reaction Zr(MeCp)2* → Zr(cyclo[C(CH2)CHCHCHCH])(MeCp)* + H* on Al-terminated D023-ZrAl3(110); harmonic transition-state theory on RPBE//rev-vdW-DF2; log10 of the forward rate constant in s⁻¹ (200 °C): -0.8; log10 of the forward rate constant in s⁻¹ (300 °C): 1.6; log10 of the forward rate constant in s⁻¹ (400 °C): 3.2; log10 of the backward rate constant in s⁻¹ (300 °C, per site at unit coverages): 6.7
surface reaction CH₂N* → HCN* + H* over η2-CuAl(001) (Al/Cu termination, b < c < a setting); harmonic transition-state theory on rev-vdW-DF2 (remark: this method missed its lab check on barriers); log10 of the forward rate constant in s⁻¹ (200 °C): 1.4; log10 of the forward rate constant in s⁻¹ (300 °C): 3.4; log10 of the forward rate constant in s⁻¹ (400 °C): 4.8; log10 of the backward rate constant in s⁻¹ (300 °C, per site at unit coverages): 7.4
reaction Rh(acac)(cod)* → Rh(acac)* + cod* on Rh(111) precovered with 1.3 acac per nm², 1.57 nm² cell, acac: acetylacetonate, cod: 1,5-cyclooctadiene; harmonic transition-state theory on rev-vdW-DF2 (remark: this method missed its lab check on clean surfaces' barriers; may be too fast, as any rise to the separated fragments isn't counted); log10 of the forward rate constant in s⁻¹ (200 °C): -9.7; log10 of the forward rate constant in s⁻¹ (300 °C): -5.4; log10 of the forward rate constant in s⁻¹ (400 °C): -2.4; log10 of the reaction probability per collision from the gas (300 °C, if the layer doesn't block it): -5.1
CHCHCHCHCH* dissociation to CHCHCH* + C₂H₂* on NiAl(100)-Al; harmonic transition-state theory on r2SCAN+rVV10//rev-vdW-DF2 (remark: the same calculation in rev-vdW-DF2 missed its lab check on barriers); log10 of the forward rate constant in s⁻¹ (200 °C): 5.8; log10 of the forward rate constant in s⁻¹ (300 °C): 7.1; log10 of the forward rate constant in s⁻¹ (400 °C): 8.1; log10 of the backward rate constant in s⁻¹ (300 °C, per site at unit coverages): -0.7